Simulation summary

Bi impurity at the Σ7 (321)[-111] symmetric tilt grain boundary of face-centered cubic Cu, A = 0.96 nm² per solute / r2SCAN (remark: this method missed its lab check) / E_seg at the most favorable segregation site, relative to a substitutional site in bulk Cu (negative if bound) -1.23 eV